DFT results

Compound; Symmetry; Functional; Volume-normalised absorption cross-section of a small spherical particle in water over 400–700 nm [μm²/μm³]; Volume-normalised absorption cross-section of a small spherical particle in water over 700–1350 nm [μm²/μm³]
TmCoIn5; No. 123; r2SCAN; 10; 4.6
ordered AuTe0.5S0.5; No. 8; r²SCAN+rVV10; 15; 1.8